Calculated properties

formula	system	theory	remark	¹¹⁵In quadrupolar coupling constant C_Q [MHz]
amorphous indium zinc oxide with an atomic In:Zn ratio of 5:1	In atom (bonded to 6 O; 2.89 Å from the defect) at interstitial H (charge +1; as a hydroxyl; nearest metals In at 2.6 Å, In at 2.8 Å, In at 2.9 Å, In at 2.9 Å and In at 3.1 Å)	LAK on r²SCAN geometries	such values missed their lab check, which had only other elements; a learned potential made the glass	206